With r2SCAN, we obtain for PaBaKO₄ (P4/mmm, #123) a mean atomic volume of 18.7 Å^3/atom. Calculations on RbTaF₆ (rubidium hexafluorotantalate) (R3̄, #148) with r2SCAN yield a mean atomic volume of 16.2 Å^3/atom. Calculations on ZrTi2S6 (P-31m) with optB86b-vdW yield a mean atomic volume of 20.1 Å^3/atom. With r2SCAN, we obtain for Mn₃As₂ (P4₂/mcm, #132) a mean atomic volume of 20.4 Å^3/atom.